Q: What does DFT-r2SCAN give for kesterite-type Ag2ZnGeSe4?
A: The bulk over shear modulus is 3.53, the longitudinal sound speed is 3.70 km/s, the transverse sound speed is 1.68 km/s, the mean sound speed is 1.89 km/s, the Debye temperature is 193 K and the minimum lattice thermal conductivity is 0.46 W/(m K).

Q: What does r2SCAN+U give for CuFeTeO6 in P42nm?
A: The energy of formation is -1.2 eV per atom.

Q: What does DFT-r2SCAN give for Chevrel-phase YbMo6S8?
A: The magnetisation is 0.025 T and the spin polarisation at Fermi level is -42 %.

Task: estimate the DFT-r2SCAN result for MgTi2MnRh2Al2 in P-4m2 (remark: metallic, and in good metals electrons carry most of the heat).
Answer: bulk over shear modulus 2.21, longitudinal sound speed 6.12 km/s, transverse sound speed 3.25 km/s, mean sound speed 3.63 km/s, Debye temperature 440 K and minimum lattice thermal conductivity 1.2 W/(m K)

Task: estimate the DFT-r2SCAN result for tetragonal Ti-Rh-Pd-Al compound TiRhPdAl in No. 119.
Answer: absorption of a small sphere in water (400 to 700 nm) 10 μm²/μm³ and absorption of a small sphere in water (700 to 1350 nm) 4.4 μm²/μm³

Task: estimate the DFT-r2SCAN result for orthorhombic Y-In-Al compound Y6In5Al in No. 65.
Answer: volume 26 Å³ per atom

Q: What does DFT-r2SCAN give for tetragonal Y-Pt-Ga-Al compound YPtGa2Al4 in No. 123?
A: The shear modulus is 55.6 GPa, the Young's modulus is 142 GPa, the Poisson ratio is 0.27, the density is 6.07 g/cm³, the hydrostatic bulk modulus is 105 GPa and the universal anisotropy index is 0.30.

Q: What does DFT-r2SCAN give for Ti2GeSi in P21/m?
A: The plasma frequency is 2.23 eV, the rms Fermi velocity is 3.55 ×10⁵ m/s, the resistivity times mean free path is 36.4 ×10⁻¹⁶ Ω m², the lowest plasma frequency is 2.10 eV, the highest plasma frequency is 2.34 eV and the resistivity times mean free path along best axis is 32.6 ×10⁻¹⁶ Ω m².